{"formula": "Rb2TaNbO6", "sg": "No. 44", "case": "[010], [100] shear strain component = +2.25%", "xc": "HSE", "theoretical energy band gap [eV]": 3.9}
{"formula": "FeWO4Cl", "sg": "Pmmn", "case": "spins up-up-down-down", "xc": "HSE", "theoretical energy band gap [eV]": 3.5}
{"formula": "Mg2SnSe4", "sg": "No. 227", "case": "ε_biax = -0.8% in the (001) plane", "xc": "MN15", "theoretical energy band gap [eV]": 2.0}
{"formula": "Au2Al", "sg": "No. 15", "xc": "GGA-PBEsol", "theoretical energy band gap [eV]": 0.0, "measured": "Au2Al (phase not stated): band gap 0 eV (metallic, no gap)"}
{"formula": "TaIrCo4", "sg": "No. 216", "xc": "HISS", "theoretical energy band gap [eV]": 0.0}
{"formula": "PdCo6", "sg": "C2/m", "xc": "r²SCAN", "theoretical energy band gap [eV]": 0.0}
{"formula": "alpha-cristobalite SiO2", "sg": "No. 92", "xc": "r²SCAN", "theoretical energy band gap [eV]": 6.3, "measured": "SiO2 (phase not stated): band gap 9.0 eV (indirect)"}
{"formula": "In3GaS4Te2", "sg": "Cm", "xc": "r²SCAN", "theoretical energy band gap [eV]": 0.0}
{"formula": "CoNi4", "sg": "I4/mmm", "case": "on the lattice of RhNi4", "xc": "GGA-PBEsol", "theoretical energy band gap [eV]": 0.0}
{"formula": "Nb3Au2", "sg": "No. 139", "case": "uniaxial [001] strain of +3%", "xc": "r²SCAN", "theoretical energy band gap [eV]": 0.0}
{"formula": "RuOCl2", "sg": "No. 71", "case": "at p = 2 GPa", "xc": "HSE06+D3(BJ)", "theoretical energy band gap [eV]": 0.0}
{"formula": "HfSnPtSe6", "sg": "No. 146", "case": "at p = 1 GPa", "xc": "HSE12", "theoretical energy band gap [eV]": 1.6}